DFT results

| Crystal | Symmetry | System | Functional | Remark | Result |
|---|---|---|---|---|---|
| AlN | - | (10-10) slab, about 14 Å thick, with In for the outermost Al | GGA-PBE | - | E_vac − E_VBM 4.66 eV |
| Ga3AlO6 | R3 | neutral O vacancy (site 2 of 2), 40-atom cell, from the pure elements | r²SCAN+D4 | - | defect formation energy 5.85 eV |
| CoAuSi2 | Pmc2_1 | - | PET-OMat-S (machine-learned potential) | - | formation enthalpy -0.22 eV atom⁻¹ |
| RbMgH3 | Pm-3m | K substituting for Rb, 1 in 8 | HSE06@PBE | - | calculated largest spacing between adjacent energy levels near the Fermi level 3.377 eV; calculated E_LUMO − E_HOMO 3.377 eV |
| MnTiS2Br2 | Pmm2 | sheet, 1 layer | rev-vdW-DF2 | doubtful | vacuum work function 5.82 eV |
| SnSiS2Se2 | P1 | - | GGA-PBEsol | - | average distance between Sn and its 4 nearest neighbours 2.496 angstrom |
| ordered Ge0.5Si0.5O2 | C222_1 | F-for-O substitution (site 2 of 2), 1 in 16 | SCAN | doubtful: it includes the strain energy of another functional's geometry | substitution energy E_sub 1.11 eV |
| Ta2Nb4AsP5 | Cm | neutral Nb vacancy (site 2 of 4), 36-atom cell, from the pure elements | GGA-PBEsol | - | defect formation energy 4.64 eV |